Simulation summary

Within r2SCAN+rVV10, MnInAlSe₄ in I-4 (at T = 300 K) is found to have a lattice thermal conductivity of 5.1 W/m·K, an isotope-pure lattice thermal conductivity (LTC) of 5.2 W/m·K, a κph with boundary scattering for 100 nm grains of 2.7 W/m·K, a lattice component of thermal diffusivity of 3.5 mm²/s, a ρc_v of 1.46 MJ/(m³ K) and an anharmonic phonon line width in % of frequency (heat-capacity-weighted average) of 1.1.
AgGeSbO₅ in C2/c (at T = 600 K) was studied in r²SCAN, where its κL,a equals 1.8 W/m·K, its b-direction phonon thermal conductivity kph equals 1.4 W/m·K and its lattice thermal conductivity along the c axis equals 1.5 W/m·K.
KPd2O3 in R-3m (at 300 K) was studied in r²SCAN, where its lattice thermal conductivity equals 8.6 W/m·K, its isotope-pure lattice thermal conductivity (LTC) equals 8.9 W/m·K, its κph with boundary scattering for 100 nm grains equals 5.8 W/m·K, its lattice component of thermal diffusivity equals 4.3 mm²/s, its ρc_v equals 1.99 MJ/(m³ K) and its anharmonic phonon line width in % of frequency (heat-capacity-weighted average) equals 0.88.
antifluorite dirubidium selenide in Fm-3m (at T = 300 K) was studied in r2SCAN+rVV10, where its lattice thermal conductivity equals 2.5 W/m·K, its isotope-pure lattice thermal conductivity (LTC) equals 2.6 W/m·K, its κph with boundary scattering for 100 nm grains equals 1.7 W/m·K, its lattice component of thermal diffusivity equals 2.6 mm²/s, its ρc_v equals 0.97 MJ/(m³ K) and its anharmonic phonon line width in % of frequency (heat-capacity-weighted average) equals 3.9.
Within r²SCAN, La₄Ti₃O₁₂ in R-3 (at T = 300 K) is found to have a lattice thermal conductivity of 2.8 W/m·K, an isotope-pure lattice thermal conductivity (LTC) of 2.8 W/m·K, a κph with boundary scattering for 100 nm grains of 2.3 W/m·K, a lattice component of thermal diffusivity of 1.0 mm²/s, a ρc_v of 2.68 MJ/(m³ K) and an anharmonic phonon line width in % of frequency (heat-capacity-weighted average) of 3.3.
KCuGaF₆ in P2₁/c (at T = 300 K) was studied in r²SCAN, where its lattice thermal conductivity equals 1.1 W/m·K, its isotope-pure lattice thermal conductivity (LTC) equals 1.1 W/m·K, its κph with boundary scattering for 100 nm grains equals 1.1 W/m·K, its lattice component of thermal diffusivity equals 0.43 mm²/s, its ρc_v equals 2.64 MJ/(m³ K) and its anharmonic phonon line width in % of frequency (heat-capacity-weighted average) equals 6.9.
Sr₂CaTe₃ in Immm (at T = 600 K) was studied in r2SCAN+rVV10, where its κL,a equals 3.2 W/m·K, its b-direction phonon thermal conductivity kph equals 3.6 W/m·K and its lattice thermal conductivity along the c axis equals 3.0 W/m·K.
ordered Sr₀.₅Ca₁.₅Si in Pmc2₁ (at T = 300 K) was studied in r²SCAN, where its lattice thermal conductivity equals 1.7 W/m·K, its isotope-pure lattice thermal conductivity (LTC) equals 1.7 W/m·K, its κph with boundary scattering for 100 nm grains equals 1.3 W/m·K, its lattice component of thermal diffusivity equals 1.3 mm²/s, its ρc_v equals 1.35 MJ/(m³ K) and its anharmonic phonon line width in % of frequency (heat-capacity-weighted average) equals 2.1.
CuGaF6 in R-3 (at 300 K) was studied in r²SCAN, where its lattice thermal conductivity equals 14 W/m·K, its isotope-pure lattice thermal conductivity (LTC) equals 14 W/m·K, its κph with boundary scattering for 100 nm grains equals 9.2 W/m·K, its lattice component of thermal diffusivity equals 4.6 mm²/s, its ρc_v equals 3.03 MJ/(m³ K) and its anharmonic phonon line width in % of frequency (heat-capacity-weighted average) equals 1.7.
Within r2SCAN+U, La₄MnSi₃O₁₃ in P6₃ (at T = 300 K) is found to have a lattice thermal conductivity of 1.9 W/m·K, an isotope-pure lattice thermal conductivity (LTC) of 1.9 W/m·K, a κph with boundary scattering for 100 nm grains of 1.6 W/m·K, a lattice component of thermal diffusivity of 0.82 mm²/s, a ρc_v of 2.28 MJ/(m³ K) and an anharmonic phonon line width in % of frequency (heat-capacity-weighted average) of 2.9.
Y₄C₇ in P2₁/c (at T = 600 K) was studied in r²SCAN, where its κL,a equals 3.9 W/m·K, its b-direction phonon thermal conductivity kph equals 1.6 W/m·K and its lattice thermal conductivity along the c axis equals 2.1 W/m·K.
PdPS (palladium phosphide sulfide) in Pbcn (at T = 600 K) was studied in r2SCAN+rVV10, where its κL,a equals 1.7 W/m·K, its b-direction phonon thermal conductivity kph equals 13 W/m·K and its lattice thermal conductivity along the c axis equals 16 W/m·K.
Within r²SCAN, MnSc2S4 in Fd-3m (at 600 K) is found to have a lattice thermal conductivity of 4.3 W/m·K, an isotope-pure lattice thermal conductivity (LTC) of 4.3 W/m·K, a κph with boundary scattering for 100 nm grains of 2.7 W/m·K, a lattice component of thermal diffusivity of 2.3 mm²/s, a ρc_v of 1.89 MJ/(m³ K) and an anharmonic phonon line width in % of frequency (heat-capacity-weighted average) of 3.0.
Li₂ZrTeO₆ in R3 (at T = 600 K) was studied in r²SCAN, where its lattice thermal conductivity equals 3.7 W/m·K, its isotope-pure lattice thermal conductivity (LTC) equals 3.7 W/m·K, its κph with boundary scattering for 100 nm grains equals 3.1 W/m·K, its lattice component of thermal diffusivity equals 1.0 mm²/s, its ρc_v equals 3.55 MJ/(m³ K) and its anharmonic phonon line width in % of frequency (heat-capacity-weighted average) equals 5.2.
Within r2SCAN+U, NiMn₂O₆ in P-31m (at T = 600 K) is found to have a κL,a of 7.7 W/m·K, a b-direction phonon thermal conductivity kph of 7.7 W/m·K and a lattice thermal conductivity along the c axis of 4.6 W/m·K.
Nb4N5 in I4/m (at 600 K) was studied in r²SCAN (remark: metallic, and in good metals electrons carry most of the heat; by r2SCAN, their part is 6.7 W/(m K) at 300 K; the lattice part leaves out scattering by electrons, so may be too high), where its lattice thermal conductivity equals 6.8 W/m·K, its isotope-pure lattice thermal conductivity (LTC) equals 6.8 W/m·K, its κph with boundary scattering for 100 nm grains equals 4.7 W/m·K, its lattice component of thermal diffusivity equals 2.0 mm²/s, its ρc_v equals 3.40 MJ/(m³ K) and its anharmonic phonon line width in % of frequency (heat-capacity-weighted average) equals 2.2.
Rb2Pd3S4 in Fmmm (at 600 K) was studied in r²SCAN, where its κL,a equals 1.5 W/m·K, its b-direction phonon thermal conductivity kph equals 1.4 W/m·K and its lattice thermal conductivity along the c axis equals 0.24 W/m·K.
NbS₂Br₂ in P-1 (at T = 300 K) was studied in r2SCAN+rVV10, where its κL,a equals 7.5 W/m·K, its b-direction phonon thermal conductivity kph equals 7.3 W/m·K and its lattice thermal conductivity along the c axis equals 2.0 W/m·K.
Ba3AlN3 in P63/m (at 600 K) was studied in r²SCAN, where its κL,a equals 1.1 W/m·K, its b-direction phonon thermal conductivity kph equals 1.1 W/m·K and its lattice thermal conductivity along the c axis equals 1.8 W/m·K.
Within r2SCAN+rVV10, InGaAs2 in I-42d (at 600 K) is found to have a lattice thermal conductivity of 7.4 W/m·K, an isotope-pure lattice thermal conductivity (LTC) of 7.4 W/m·K, a κph with boundary scattering for 100 nm grains of 3.7 W/m·K, a lattice component of thermal diffusivity of 4.6 mm²/s, a ρc_v of 1.62 MJ/(m³ K) and an anharmonic phonon line width in % of frequency (heat-capacity-weighted average) of 1.8.
Within r²SCAN, Ag2GaBO4 in I-4 (at 300 K) is found to have a lattice thermal conductivity of 1.4 W/m·K, an isotope-pure lattice thermal conductivity (LTC) of 1.4 W/m·K, a κph with boundary scattering for 100 nm grains of 1.3 W/m·K, a lattice component of thermal diffusivity of 0.54 mm²/s, a ρc_v of 2.68 MJ/(m³ K) and an anharmonic phonon line width in % of frequency (heat-capacity-weighted average) of 5.0.
Within r²SCAN, La₂HfSe₅ in Pnma (at T = 600 K) is found to have a κL,a of 0.61 W/m·K, a b-direction phonon thermal conductivity kph of 0.96 W/m·K and a lattice thermal conductivity along the c axis of 0.79 W/m·K.
MnSc2ZrS6 in R3 (at 300 K) was studied in r²SCAN, where its lattice thermal conductivity equals 2.8 W/m·K, its isotope-pure lattice thermal conductivity (LTC) equals 2.8 W/m·K, its κph with boundary scattering for 100 nm grains equals 2.0 W/m·K, its lattice component of thermal diffusivity equals 1.5 mm²/s, its ρc_v equals 1.80 MJ/(m³ K) and its anharmonic phonon line width in % of frequency (heat-capacity-weighted average) equals 2.8.
BaLaCuO₄ in I4mm (at T = 300 K) was studied in r²SCAN, where its κL,a equals 3.5 W/m·K, its b-direction phonon thermal conductivity kph equals 3.5 W/m·K and its lattice thermal conductivity along the c axis equals 2.8 W/m·K.